DFT results

Crystal, Symmetry, Case, Functional, Remark, "Distance from the F atom to its nearest neighbour, Al (charge +3) [Å]"
YAl3N4, Cm, "interstitial F, an ordered alloy", r2SCAN, the guest may have taken a host atom's site; this charge state isn't settled, 1.92